Simulation summary

* monoclinic Na2SeS4 (space group P2_1/c), (001) surface: HSE06, as a correction to r2SCAN+rVV10 ionisation energy by HSE06 at the most stable face 5.64 eV, electron affinity by HSE06 3.48 eV
* kusachiite (copper bismuth oxide): r2SCAN+U, Reuss's bound at 300 K Reuss bulk modulus at 300 K by r2SCAN+U 58.4 GPa
* Ti2TaN3 (space group Immm), interstitial H: r2SCAN binding energy of one added H atom -2.16 eV, volume that one added H atom takes up 2.6 Å³, change of the cell's net moment with one H atom added 0.00 μB
* monoclinic Li12Nb4O15(O2) (space group Cm), (010) surface: r2SCAN surface energy 0.82 J/m²